- CGe9Si2 (No. 156): HSE06 near-Fermi-level density of states (DOS, window half-width ≈ 0.4 eV) 0.051 states/eV per atom
- vanadium iron oxide (VFe3O6) (No. 146): r2SCAN (remark: not the ground state; doubtful) near-Fermi-level density of states (DOS, window half-width ≈ 0.4 eV) 0.347 states/eV per atom, spin polarisation of the electronic states near the Fermi level -99.84 %, highest spin moment of any atom 3.951 μ_B
- Hf5Zr3S4 (Cm): LDA near-Fermi-level density of states (DOS, window half-width ≈ 0.4 eV) 0.390 states/eV per atom
- zirconium germanide (ZrGe) (No. 11): HSE06 near-Fermi-level density of states (DOS, window half-width ≈ 0.4 eV) 0.296 states/eV per atom
- WMoSi4 (P4/mmm): HSE06 near-Fermi-level density of states (DOS, window half-width ≈ 0.4 eV) 0.062 states/eV per atom
- ordered Y3GeTe1.5Se0.5 (No. 5): PBEsol near-Fermi-level density of states (DOS, window half-width ≈ 0.4 eV) 0.330 states/eV per atom, max. Γ phonon freq. (computed cell) 212.4 cm⁻¹, alloy formation enthalpy from the Immm parent compounds Y3GeTe2 and Y3GeSe2 10.56 meV atom⁻¹
- intermetallic PdCd2Au (No. 69): TM near-Fermi-level density of states (DOS, window half-width ≈ 0.4 eV) 0.345 states/eV per atom
- Zr4S5Te3 (P3m1): HSE06+D3(BJ) near-Fermi-level density of states (DOS, window half-width ≈ 0.4 eV) 0.219 states/eV per atom